DFT results

the reaction Ni(EtCp)* + O* → Ni(cyclo[C(CHCH3)CHCHCHCH])* + OH* on Ni(111) / r²SCAN+rVV10//rev-vdW-DF2 (remark: this method puts whole depositions too far uphill) / surface reaction energy ΔE, each adsorbate in its own cell: 0.08 eV
H-terminated Si0.75Ge0.25(001)-(2×1) apart from the reaction site, reaction Cl* + H* → HCl(g) (recombinative desorption) at neighbouring atoms of two dimers in one row (Si-Cl and Si-H), 2.41 nm² simulation cell / HSE06-D3(BJ)//r²SCAN+rVV10 (remark: not checked against measurements; one random arrangement of the alloy) / ΔE_rxn (separated products): 3.18 eV / surface reaction energy excluding product desorption: 3.10 eV / energy of desorption of the gaseous product: 0.08 eV